Computed values

We ran HSE on a complex of a F substitutional on O and a Mg substitutional on Zr (F_O–Mg_Zr) in monoclinic ZrO2 (charge 0, spin 1/2, on the O site with 3 Zr at a mean 2.09 Å, about C1 symmetry, nucleus: Zr with 7 O at 2.03 to 2.26 Å, 2.2 Å from the atom with the most spin) (remark: this charge is never the stable one; the isotropic part lacks core polarization) and found that its ⁹¹Zr anisotropic hyperfine coupling constant b (A∥ = a + 2b) is 0.63 MHz.
We ran r2SCAN on HSE06 geometries on a F substitutional on O (F_O) in zircon (ZrSiO4) (charge 0, spin 1/2, about Cs symmetry, nucleus: Zr with 7 O at 2.12 to 2.34 Å, with the most spin) (remark: hardly checked against measurements for such a metal; this charge is never the stable one; the orbital term is left out, and may be large; the isotropic part lacks core polarization; in a test radical the isotropic part was over 25% off the all-electron value) and found that its ⁹¹Zr anisotropic hyperfine coupling constant b (A∥ = a + 2b) is 19.0 MHz.
We ran r2SCAN on HSE06 geometries on a W substitutional on Hf (W_Hf) in HfZrO4 (Pc, No. 7) (polar orthorhombic phase, Hf and Zr in alternate (001) planes, charge -2, spin 1, about C1 symmetry, nucleus: Zr with 7 O at 2.04 to 2.27 Å, 3.42 Å from the atom with the most spin) (remark: hardly checked against measurements for such a metal; this charge is never the stable one; the isotropic part lacks core polarization; in a test radical the isotropic part was over 25% off the all-electron value) and found that its ⁹¹Zr anisotropic hyperfine coupling constant b (A∥ = a + 2b) is 0.45 MHz.
When Ca on Al's site next to Zr on Al's site in alpha-Al2O3 (R-3c) (charge -1, spin 1/2, about C3 symmetry, nucleus: Zr with 6 O at 2.07 to 2.14 Å, part of the defect and with the most spin) is calculated with r2SCAN on HSE06 geometries (remark: hardly checked against measurements for such a metal; the orbital term is left out, and may be large; the isotropic part lacks core polarization; in a test radical the isotropic part was over 25% off the all-electron value), the ⁹¹Zr anisotropic hyperfine coupling constant b (A∥ = a + 2b) is -18.4 MHz.
When a complex of a Zr substitutional on Hf and interstitial H (Zr_Hf–H_i) in monoclinic HfO2 (P2_1/c, No. 14) (charge 0, spin 1/2, about C1 symmetry, nucleus: Zr with 7 O at 2.14 to 2.25 Å and 1 H at 2.34 Å, part of the defect and with the most spin) is calculated with DD-PBE0 on HSE06 geometries (remark: hardly checked against measurements for such a metal; this charge is never the stable one; the orbital term is left out, and may be large; the isotropic part lacks core polarization), the ⁹¹Zr anisotropic hyperfine coupling constant b (A∥ = a + 2b) is -14.4 MHz.
We ran HSE on a complex of a Zr substitutional on La and the O self-interstitial (Zr_La–O_i) in hexagonal La2O3 (P-3m1, No. 164) (charge +2, spin 1/2, about C1 symmetry, nucleus: Zr with 6 O at 2.05 to 2.33 Å, part of the defect, 2.33 Å from the atom with the most spin) (remark: the isotropic part lacks core polarization) and found that its ⁹¹Zr anisotropic hyperfine coupling constant b (A∥ = a + 2b) is 0.24 MHz.